Ru3LiSi2 in P4/mmm
functional: optB88-vdW
electronic density of states near the Fermi level (within about 0.2 eV): 0.716 states/eV per atom

Pb3InO in Pm-3m
functional: PBEsol
atomic volume: 24.8 Å^3/atom

Ga2NAs in P3m1, +1% biaxial strain in the (11-20) plane
functional: SevenNet-0 (machine-learned potential)
strain energy per atom: 0.746 meV atom⁻¹
average in-plane stress (σxx + σyy)/2 (tensile > 0): 0.649 GPa

Pt2Mo3Ta3 in R32, rhombohedral
functional: PBEsol
K0: 264 GPa

HfTiTaSn in P4mm
functional: PBEsol
⟨ρλ⟩ (orientational average): 14.19 10⁻¹⁶ Ω m²
ρ0λ within the basal plane: 14.10 10⁻¹⁶ Ω m²
ρ × λ parallel to the c axis: 14.37 10⁻¹⁶ Ω m²
ν_VRH: 0.317
longitudinal sound speed in the polycrystalline material: 4.281 km s⁻¹
speed of sound (shear waves, polycrystal): 2.217 km s⁻¹

InZnV4N2 in P-6m2, hexagonal
functional: r²SCAN+rVV10+SOC
formation enthalpy: -0.75 eV per atom

YKSe2 in R3m, rhombohedral
functional: GLLB-SC
calculated energy gap: 3.91 eV

Hg5Mg2S7 in R3m, rhombohedral, sheared by +1.5% between the [0001] and [1-100] axes
functional: PET-OMAD-S (machine-learned potential)
lowest zone-centre optic mode frequency (negative when imaginary): 15.00 cm^-1

WNbS4 in Amm2, orthorhombic
functional: AM05
electronic density of states near the Fermi level (within about 0.2 eV): 0.435 states/eV per atom

Al4NiCuIr2 in C222, orthorhombic
functional: PBEsol
remark: without LO-TO splitting
top zone-centre optical mode: 506 cm^-1

PtCo4Sc5 in P4/mmm, tetragonal
functional: r2SCAN
lowest zone-centre optic mode frequency (negative when imaginary): 58.61 cm^-1

W2CrFe in Fm-3m, on the lattice of Ta2CrFe
functional: PBEsol+DMFT
largest paramagnetic-state d-shell local moment at long times: 1.626 Bohr magnetons
largest instantaneous d-electron local moment: 2.200 Bohr magnetons